DFT results

Q: What does PET-OMat-S (machine-learned potential) give for Ga2AlP3 (space group I-4m2) (+0.75% biaxial strain in the (001) plane)?
A: The orientation-averaged phonon thermal conductivity at room temperature is 39.70 W m-1 K-1, the phonon thermal conductivity perpendicular to the c-axis at room temperature is 43.69 W m-1 K-1 and the average lattice thermal conductivity of the isotopically pure crystal at room temperature is 40.80 W m-1 K-1.

Q: What does r²SCAN give for AgCuCdGeS₄ (space group I4̄)?
A: The theoretical VBM–CBM gap is 0.70 eV.